interstitial N at the metastable form of the coincidence interface of NiAl(110) with N-terminated wurtzite AlN(000-1), 0.93 nm² of interface per solute atom, surface cell ratio 8:11, relative rotation 12.4°, residual AlN strain 3.7% / -2.7% | r2SCAN meta-GGA (remark: not checked against measurements; an idealized interface, with no sites tried inside the AlN; the clean interface may be only metastable; the conductor would break within itself first; the fracture surfaces are metastable) | free-surface segregation energy from an interstitial site in bulk NiAl (negative if bound) (solute on the NiAl fracture surface): -2.21 eV